Computed values

## bare θ-TaN(0001), ending in Ta, surface Ta atom (bonded to 3 N, and to Cl and Hf of the adsorbate; 0.1 Å above the adsorbate-free surface's top heavy atom) beside reacted HfCl4 (split into Cl2Hf (on Ta) and 2 × Cl (on Ta)), adsorbate coverage of 1.12 per nm²
RPBE ΔSCF on r2SCAN+rVV10 geometries results
remark: its lab check passed, but had no case like this; the surface is metastable, as it has a lower form; other products may be lower
ΔE_B(Ta 4f7/2) relative to the substrate line: -0.52 eV